Computed values

Bi6Sb2AsPO8Cl2 in P1, no. 1 by PBE+D3(BJ) (remark: doubtful: it includes the strain energy of another functional's geometry) → energy of mixing ΔE_mix (reference states: Bi3SbPO4Cl and Bi3SbAsO4Cl, both in space group Cm) 0.805 meV/atom